DFT results

Within DFT (r2SCAN), monoclinic Tl2Mo7O22 (thallium molybdenum oxide) (C2/c, no. 15) is found to have a formation energy per atom of -1.99 eV/atom.